DFT results

With r²SCAN+rVV10, we obtain for trigonal Pb2BrF3 (space group P-3m1, No. 164) an average volume per atom of 18.9 Å³/atom.